SnZnRh4Sc2 in R-3m, (10-10) face, 6.4 Å slab / hybrid DFT (HSE06) / calculated band gap 0.0 eV
Mg3CdZn4O8 in P3m1, neutral Mg vacancy (site 1 of 3), 48-atom cell / DFT (r2SCAN) (remark: doubtful: the moment doesn't fit the electron count, so bands are partly filled on this k-mesh) / net spin moment of the cell 1.757 μB / largest spin moment on one atom 0.321 μB
GaCo4Se8 in F-43m, (001) face, 15.0 Å slab / hybrid DFT (HSE06) (remark: doubtful: it includes the strain energy of another functional's geometry) / surface energy 0.3 J/m²
PdSrPO5 in C2/c, Li_i× defect, relative to the pure elements, supercell of 32 atoms / DFT (LDA) (remark: doubtful: it includes the strain energy of another functional's geometry) / defect formation energy -3.2 eV
AuGa in Pnma, Pb substituting for Ga, 1 in 16 / GAM / density of states within about 0.4 eV of the Fermi level 0.291 states/eV per atom
Ni3Fr2S4 in Fmmm, V_Ni× defect (site 1 of 2), 36 atoms/cell / RS-DDH / calculated widest gap near the Fermi level 1.069 eV / net spin moment of the cell 2 μB / largest spin moment on one atom 0.226 μB
EuFe2Si2 in I4/mmm, Ba substituting for Eu, 1 in 5 / DFT (r2SCAN) (remark: doubtful) / density of states within about 0.4 eV of the Fermi level 1.303 states/eV per atom / spin polarisation near the Fermi level 55.05 % / net spin moment of the cell 43.5 μB / largest spin moment on one atom 6.731 μB
Mo4W3Nb2 in P-3m1, (11-20) face, 6.7 Å slab / hybrid DFT (HSE06) / density of states within about 0.2 eV of the Fermi level 0.694 states/eV per atom
CuNb5 in P4/mmm, (110) face, 9.3 Å slab / DFT (r2SCAN) / surface energy 2.3 J/m²
RhV8 in I4/mmm, Hf_V defect (next to 8 V), site fraction 1/24 / r²SCAN+rVV10 / substitution energy 1.0 eV
Zr3Si3N8 in R3, C_N defect (next to 3 Zr), site fraction 1/16 / B3LYP / calculated gap between filled and empty levels 1.798 eV / net spin moment of the cell 1 μB / largest spin moment on one atom 0.279 μB
HfBa2O4 in I4/mmm / DFT (LDA) / calculated smallest direct gap 3.546 eV
Mo3V2NbSi2 in C2 / DFT (r2SCAN) / volume 14 Å³ per atom
Al2MnGe in Cmcm, (001) face, 7.9 Å slab / DFT (PBEsol) / calculated band gap 0.0 eV
scheelite-type ScVO4 in I41/a, W substituting for V, 1 in 8 / hybrid DFT (HSE06) / calculated gap between filled and empty levels 2.057 eV / net spin moment of the cell 1 μB / largest spin moment on one atom 0.800 μB
Ca2TeF2 in I4/mmm, Na substituting for Ca, 1 in 10 / DFT (r2SCAN) / lattice constant a 3.936 Å / lattice constant c 12.65 Å / mean distance from the doped site to its 4 nearest neighbours 2.358 Å / change in volume per atom 0.458 %
AlCu2Y3 in P4/mmm, (110) face, 7.3 Å slab / r²SCAN+D3(BJ)-ATM / work function 3.4 eV
ordered PbS0.2Se0.6Te0.2 in Cm, (010) face, 6.5 Å slab / DFT (PBEsol) / ionization potential 4.5 eV
ErZn2 in Imma / hybrid DFT (HSE06) / calculated band gap 0.0 eV
ordered Cd0.6Zn0.4Se0.4Te0.6 in Imm2, (100) face, 8.7 Å slab / HSE12s (remark: doubtful: it includes the strain energy of another functional's geometry) / surface energy 0.2 J/m²
Ir2NpSi2 in P4/nmm / PBEsol+SOC (remark: not the ground state) / net moment 0.6 μB per atom
RuB (ruthenium monoboride) in Immm, (100) face, 5.8 Å slab / DFT (PBEsol) / surface energy 3.0 J/m²
Ca4Mg3H14 in P-62m, neutral H vacancy (12-fold site), 63-atom cell / DFT (LDA) / net spin moment of the cell 1 μB / largest spin moment on one atom 0.173 μB
ScAuIn in P-62m, neutral Au vacancy (next to 6 In and 3 Sc), 27-atom cell / hybrid DFT (HSE06) / density of states within about 0.4 eV of the Fermi level 0.297 states/eV per atom